Calculated properties

Crystal	Symmetry	Method	Result
Y$_{2}$Mg$_{3}$In$_{4}$ intermetallic	No. 64	DFT-r2SCAN	ρλ along the worst axis 35.9 ×10⁻¹⁶ Ω m²
Ti3Se2S4	P3m1	r2SCAN+rVV10	Ti-3d N(E$_{F}$) per eV per Ti atom 0.24; Se-4p N(E$_{F}$) per eV per Se atom 0.062; S-3p N(E$_{F}$) per eV per S atom 0.040
BiSe2	C2/m	r2SCAN+rVV10	effective electron mass in the b direction 0.17 m_0; effective electron mass at 2° to the a direction 0.21 m_0; electron m* at 2° relative to the a–b plane normal 0.32 m_0
C18H18N2O	P21	r2SCAN+rVV10	mean atomic volume 8.9 A^3/atom
ZnBeTe$_{2}$ (zinc beryllium telluride)	No. 156	r2SCAN+rVV10	electron eff. mass (ab plane) 0.36 m_0; electron effective mass m$_{e}$* along the c direction 0.46 m_0
Na$_{2}$SnAs$_{2}$Se$_{6}$	No. 147	r2SCAN+rVV10	formation energy relative to the convex hull 4 meV/atom; cohesive energy 3.13 eV per atom; D$_{calc}$ 4.68 g/cc; formation energy E$_{f}$ calculated with spin–orbit coupling (SOC) -0.582 eV per atom
Sr4GaP4	P42/nmc	r2SCAN+rVV10	Drude plasma frequency 1.77 eV; root-mean-square Fermi velocity 2.38 ×10⁵ m/s; electrical resistivity times electron MFP 39.8 ×10⁻¹⁶ Ω m²; minimum plasma energy ħω_p 1.67 eV; highest plasma frequency ω$_{p}$ in any direction 1.81 eV; ρλ along the most favorable axis 37.3 ×10⁻¹⁶ Ω m²
YbAg$_{2}$ intermetallic	No. 74	DFT-r2SCAN	N(E$_{F}$) 0.57 per eV per atom
triclinic RbSSe2Sn	P-1, #2	r2SCAN+rVV10	ΔE(VB1–VB2) 0.50 eV
Ca$_{2}$Pt$_{3}$Al$_{4}$Si (calcium platinum aluminum silicide)	No. 115	DFT-r2SCAN	Ca-3d N(E$_{F}$) per eV per Ca atom 0.39; Pt-5d N(E$_{F}$) per eV per Pt atom 0.22; Al-3p N(E$_{F}$) per eV per Al atom 0.43; Si-3p N(E$_{F}$) per eV per Si atom 0.23
Rb$_{4}$Zr$_{6}$CCl$_{18}$	No. 12	r2SCAN+rVV10	avg. Bader charge (Rb) 0.88 e; avg. Bader charge (Zr) 1.99 e; avg. Bader charge (C) -2.46 e; avg. Bader charge (Cl) -0.72 e
AgNiF3	R-3	r2SCAN+U	volume magnetization μ$_{0M}$ 0.35 T